Calculated properties

Task: estimate the r2SCAN meta-GGA result for Zr2IrPt (Pmc21).
Answer: mean atoms-in-molecules (AIM) charge on Zr 1.74 e, mean atoms-in-molecules (AIM) charge on Ir -1.79 e and mean atoms-in-molecules (AIM) charge on Pt -1.70 e

Q: What does r2SCAN meta-GGA give for tetragonal intermetallic Ag$_2$Zn (I4/mmm)?
A: The mean atoms-in-molecules (AIM) charge on Ag is -0.16 e and the mean atoms-in-molecules (AIM) charge on Zn is 0.33 e.

Q: What does r²SCAN+rVV10 give for monoclinic TlHCl$_4$ (C2/c)?
A: The mean atoms-in-molecules (AIM) charge on Tl is 1.40 e, the mean atoms-in-molecules (AIM) charge on H is 0.43 e and the mean atoms-in-molecules (AIM) charge on Cl is -0.46 e.

Q: What does r2SCAN meta-GGA give for orthorhombic intermetallic Sc$_6$Co$_2$Ru (Immm)?
A: The mean atoms-in-molecules (AIM) charge on Sc is 1.17 e, the mean atoms-in-molecules (AIM) charge on Co is -2.01 e and the mean atoms-in-molecules (AIM) charge on Ru is -3.01 e.

Task: estimate the r²SCAN+rVV10 result for triclinic C$_{17}$H$_{16}$O$_3$S (P$\bar{1}$).
Answer: mean atoms-in-molecules (AIM) charge on C 0.02 e, mean atoms-in-molecules (AIM) charge on H 0.05 e, mean atoms-in-molecules (AIM) charge on O -1.31 e and mean atoms-in-molecules (AIM) charge on S 2.70 e

Task: estimate the r2SCAN meta-GGA result for orthorhombic intermetallic V$_6$W$_5$Al (Immm).
Answer: mean atoms-in-molecules (AIM) charge on V 0.70 e, mean atoms-in-molecules (AIM) charge on W -0.92 e and mean atoms-in-molecules (AIM) charge on Al 0.41 e

Task: estimate the r²SCAN+rVV10 result for trigonal CsLi$_2$AcSb$_2$ (cesium lithium actinium antimonide) (P$\bar{3}$m1).
Answer: mean atoms-in-molecules (AIM) charge on Cs 0.69 e, mean atoms-in-molecules (AIM) charge on Li 0.86 e, mean atoms-in-molecules (AIM) charge on Ac 1.73 e and mean atoms-in-molecules (AIM) charge on Sb -2.07 e

Task: estimate the r²SCAN+rVV10 result for rhombohedral Hf$_2$AsSe$_2$ (R$\bar{3}$m).
Answer: mean atoms-in-molecules (AIM) charge on Hf 1.89 e, mean atoms-in-molecules (AIM) charge on As -1.74 e and mean atoms-in-molecules (AIM) charge on Se -1.02 e

Q: What does r²SCAN+rVV10 give for monoclinic ScIn$_4$I$_7$ (scandium indium iodide) (C2/m)?
A: The mean atoms-in-molecules (AIM) charge on Sc is 1.79 e, the mean atoms-in-molecules (AIM) charge on In is 0.64 e and the mean atoms-in-molecules (AIM) charge on I is -0.62 e.

Q: What does r2SCAN meta-GGA give for La2Zn3Ge4 (Cmce)?
A: The mean atoms-in-molecules (AIM) charge on La is 1.43 e, the mean atoms-in-molecules (AIM) charge on Zn is 0.11 e and the mean atoms-in-molecules (AIM) charge on Ge is -0.79 e.

Task: estimate the r2SCAN meta-GGA result for tetragonal LaFe$_4$B$_4$ (lanthanum iron boride) (P4$_2$/n).
Answer: mean atoms-in-molecules (AIM) charge on La 1.54 e, mean atoms-in-molecules (AIM) charge on Fe 0.30 e and mean atoms-in-molecules (AIM) charge on B -0.69 e

Q: What does r2SCAN meta-GGA give for Kurrol's salt (NaPO3) (P21/c)?
A: The mean atoms-in-molecules (AIM) charge on Na is 0.90 e, the mean atoms-in-molecules (AIM) charge on P is 3.86 e and the mean atoms-in-molecules (AIM) charge on O is -1.59 e.

Q: What does r²SCAN+rVV10 give for Cd2TeS (R3m)?
A: The mean atoms-in-molecules (AIM) charge on Cd is 0.77 e, the mean atoms-in-molecules (AIM) charge on Te is -0.61 e and the mean atoms-in-molecules (AIM) charge on S is -0.93 e.

Task: estimate the r2SCAN meta-GGA result for orthorhombic intermetallic La$_3$GaSn$_2$ (Pnma).
Answer: mean atoms-in-molecules (AIM) charge on La 1.28 e, mean atoms-in-molecules (AIM) charge on Ga -0.88 e and mean atoms-in-molecules (AIM) charge on Sn -1.47 e

Task: estimate the r²SCAN+rVV10 result for triclinic C$_{16}$H$_{12}$Br$_2$N$_4$Zn (P$\bar{1}$).
Answer: mean atoms-in-molecules (AIM) charge on Zn 1.12 e, mean atoms-in-molecules (AIM) charge on C 0.13 e, mean atoms-in-molecules (AIM) charge on N -0.80 e, mean atoms-in-molecules (AIM) charge on H 0.10 e and mean atoms-in-molecules (AIM) charge on Br -0.64 e

Task: estimate the r2SCAN meta-GGA result for cubic FeRuRhSi (iron ruthenium rhodium silicide) (F$\bar{4}$3m).
Answer: mean atoms-in-molecules (AIM) charge on Fe 0.74 e, mean atoms-in-molecules (AIM) charge on Ru -0.59 e, mean atoms-in-molecules (AIM) charge on Rh -0.71 e and mean atoms-in-molecules (AIM) charge on Si 0.56 e

Q: What does r2SCAN meta-GGA give for tetragonal Ba$_2$CuO$_2$Se (P4/mmm)?
A: The mean atoms-in-molecules (AIM) charge on Ba is 1.47 e, the mean atoms-in-molecules (AIM) charge on Cu is 0.99 e, the mean atoms-in-molecules (AIM) charge on O is -1.27 e and the mean atoms-in-molecules (AIM) charge on Se is -1.39 e.

Task: estimate the r2SCAN meta-GGA result for Ti6MnIn2 (P-62m).
Answer: mean atoms-in-molecules (AIM) charge on Ti 0.87 e, mean atoms-in-molecules (AIM) charge on Mn -2.22 e and mean atoms-in-molecules (AIM) charge on In -1.49 e

Task: estimate the r²SCAN+rVV10 result for In7AlSb8 (F-43m).
Answer: mean atoms-in-molecules (AIM) charge on In 0.53 e, mean atoms-in-molecules (AIM) charge on Al 1.74 e and mean atoms-in-molecules (AIM) charge on Sb -0.68 e

Q: What does r2SCAN meta-GGA give for monoclinic intermetallic Ba$_3$SrIn (C2/m)?
A: The mean atoms-in-molecules (AIM) charge on Ba is 0.73 e, the mean atoms-in-molecules (AIM) charge on Sr is -0.30 e and the mean atoms-in-molecules (AIM) charge on In is -1.88 e.

Task: estimate the r²SCAN+U result for monoclinic Cs$_2$NaCoO$_4$ (cesium sodium cobalt oxide) (P2$_1$/m).
Answer: mean atoms-in-molecules (AIM) charge on Cs 0.85 e, mean atoms-in-molecules (AIM) charge on Na 0.88 e, mean atoms-in-molecules (AIM) charge on Co 1.61 e and mean atoms-in-molecules (AIM) charge on O -1.05 e

Q: What does r²SCAN+U give for cubic Ra$_2$UZrO$_6$ (radium uranium zirconium oxide) (Fm$\bar{3}$m)?
A: The mean atoms-in-molecules (AIM) charge on Ra is 1.61 e, the mean atoms-in-molecules (AIM) charge on U is 2.52 e, the mean atoms-in-molecules (AIM) charge on Zr is 2.64 e and the mean atoms-in-molecules (AIM) charge on O is -1.40 e.

Q: What does r²SCAN+rVV10 give for triclinic C$_{15}$H$_{17}$FeI$_2$N$_2$O$_3$ (P$\bar{1}$)?
A: The mean atoms-in-molecules (AIM) charge on N is -1.25 e, the mean atoms-in-molecules (AIM) charge on H is 0.07 e, the mean atoms-in-molecules (AIM) charge on Fe is 1.83 e, the mean atoms-in-molecules (AIM) charge on C is 0.20 e, the mean atoms-in-molecules (AIM) charge on O is -1.20 e and the mean atoms-in-molecules (AIM) charge on I is 0.09 e.

Task: estimate the r2SCAN meta-GGA result for tetragonal intermetallic Cr$_3$FeAl$_2$ (P4mm).
Answer: mean atoms-in-molecules (AIM) charge on Cr -0.19 e, mean atoms-in-molecules (AIM) charge on Fe -0.78 e and mean atoms-in-molecules (AIM) charge on Al 0.68 e

Task: estimate the r²SCAN+U result for Mg30FeVO32 (P4/mmm).
Answer: mean atoms-in-molecules (AIM) charge on Mg 1.74 e, mean atoms-in-molecules (AIM) charge on Fe 1.39 e, mean atoms-in-molecules (AIM) charge on V 1.44 e and mean atoms-in-molecules (AIM) charge on O -1.72 e

Task: estimate the r²SCAN+U result for K2NiPd3F12 (P1).
Answer: mean atoms-in-molecules (AIM) charge on K 0.93 e, mean atoms-in-molecules (AIM) charge on Ni 1.53 e, mean atoms-in-molecules (AIM) charge on Pd 1.52 e and mean atoms-in-molecules (AIM) charge on F -0.66 e

Q: What does r2SCAN meta-GGA give for Sr4CaAl9 (R-3m)?
A: The mean atoms-in-molecules (AIM) charge on Sr is 1.22 e, the mean atoms-in-molecules (AIM) charge on Ca is 1.34 e and the mean atoms-in-molecules (AIM) charge on Al is -0.69 e.

Task: estimate the r2SCAN meta-GGA result for trigonal YScCSe (P$\bar{3}$m1).
Answer: mean atoms-in-molecules (AIM) charge on Y 1.83 e, mean atoms-in-molecules (AIM) charge on Sc 1.77 e, mean atoms-in-molecules (AIM) charge on C -2.24 e and mean atoms-in-molecules (AIM) charge on Se -1.36 e

Task: estimate the r2SCAN meta-GGA result for orthorhombic intermetallic ScNiAl$_4$ (Cmcm).
Answer: mean atoms-in-molecules (AIM) charge on Sc 1.47 e, mean atoms-in-molecules (AIM) charge on Ni -3.84 e and mean atoms-in-molecules (AIM) charge on Al 0.59 e

Q: What does r2SCAN meta-GGA give for Sc6SnAs2Te3 (C2/m)?
A: The mean atoms-in-molecules (AIM) charge on Sc is 1.59 e, the mean atoms-in-molecules (AIM) charge on Sn is -1.74 e, the mean atoms-in-molecules (AIM) charge on As is -1.88 e and the mean atoms-in-molecules (AIM) charge on Te is -1.35 e.

Q: What does r²SCAN+rVV10 give for triclinic CuC$_3$N$_3$H$_4$Br (P$\bar{1}$)?
A: The mean atoms-in-molecules (AIM) charge on Cu is 0.66 e, the mean atoms-in-molecules (AIM) charge on C is 0.83 e, the mean atoms-in-molecules (AIM) charge on N is -1.00 e, the mean atoms-in-molecules (AIM) charge on H is 0.13 e and the mean atoms-in-molecules (AIM) charge on Br is -0.67 e.

Task: estimate the r2SCAN meta-GGA result for tetragonal intermetallic Ca$_2$AgGa$_{12}$ (P4/nbm).
Answer: mean atoms-in-molecules (AIM) charge on Ca 1.39 e, mean atoms-in-molecules (AIM) charge on Ag -0.65 e and mean atoms-in-molecules (AIM) charge on Ga -0.18 e